Calculated properties

Within rVV10, a 2D sheet of Hf$_2$ZrS$_4$Se$_2$ (space group Cm) (1 monolayer) (remark: doubtful) is found to have an electron effective mass of 0.42 m_e.
Within PBEsol, Al4N3P (space group Pm) is found to have an electron effective mass of 0.25 m_e.
CaLaAgTe3 (space group P21/m) was studied in PBEsol+D3(BJ), where its electron effective mass equals 0.37 m_e.
Within LDA+SOC, BeHgS$_2$ (space group R3m) is found to have an electron effective mass of 0.13 m_e.
LiTl$_2$GaF$_6$ (space group P-3m1) was studied in r2SCAN+SOC, where its electron effective mass equals 0.67 m_e.
Within r2SCAN+D4, Rb3Cd2Cl7 (space group I4/mmm) is found to have an electron effective mass of 0.45 m_e.
TlO$_3$Br (space group R3m) was studied in HSE12, where its electron effective mass equals 0.64 m_e.
CsRbAgAuSSe (space group P1) was studied in PBEsol (remark: doubtful: it relaxed to a cell whose proportions differ from the given one's by over 8%), where its electron effective mass equals 0.40 m_e.
In$_2$Sb$_4$O$_8$BrCl (space group I4/mmm) was studied in PBEsol, where its electron effective mass equals 0.25 m_e.
CaAl$_2$O$_4$ (space group P2$_1$/m) was studied in mBJ (remark: doubtful), where its electron effective mass equals 1.73 m_e.
Ge$_2$HfTiO$_6$ (space group R3m) was studied in r2SCAN, where its electron effective mass equals 1.66 m_e.
Cd$_3$HgSe$_2$S$_2$ (space group Amm2) was studied in MS2, where its electron effective mass equals 0.07 m_e.
AgSbS2 (space group Pnma) was studied in PBEsol (remark: doubtful), where its electron effective mass equals 0.33 m_e.
A 2D sheet of SnZrO$_3$ (space group R-3) (1 monolayer) was studied in r2SCAN (remark: doubtful), where its electron effective mass equals 1.60 m_e.
Cd4Hg2SeSTe4 (space group C222) was studied in r2SCAN, where its electron effective mass equals 0.04 m_e.
Within PBEsol, Ga$_2$Al$_2$PSb$_3$ (space group Cm) is found to have an electron effective mass of 0.09 m_e.
HgZn$_4$S$_3$Se$_2$ (space group Imm2) was studied in HISS, where its electron effective mass equals 0.17 m_e.
K4InBr2Cl3 (space group C2/m) was studied in vdW-DF2 (remark: doubtful), where its electron effective mass equals 0.70 m_e.
Ag$_2$GaBS$_4$ (space group C2) was studied in PBEsol (remark: doubtful: it relaxed to a cell whose proportions differ from the given one's by over 8%), where its electron effective mass equals 0.19 m_e.
Mg$_2$Zn$_2$CdO$_5$ (space group Imm2) was studied in PBEsol, where its electron effective mass equals 0.22 m_e.
Ge$_2$Sb$_4$STe$_7$ (space group Pm) was studied in PBEsol (remark: doubtful: the gap is so narrow that the bands may be inverted), where its electron effective mass equals 0.17 m_e.
Within mBEEF, FrTl$_2$Cl$_3$ (space group I4/mmm) is found to have an electron effective mass of 0.61 m_e.
K$_2$Li$_4$SbAs (space group Pmm2) was studied in TASK, where its electron effective mass equals 0.58 m_e.
Ag$_2$SnSe$_2$Te (space group Cmc2$_1$) was studied in r2SCAN (remark: doubtful: the gap is so narrow that the bands may be inverted), where its electron effective mass equals 0.05 m_e.